First-principles data

[r2SCAN on r2SCAN+rVV10 geometries] hydroxylated monoclinic HfO2(001), with 7.6 bridging OH per nm², intact adsorbed NH3, coverage 0.95 per nm²: vacuum level with the adsorbate relative to that of the adsorbate-free surface = -0.65 eV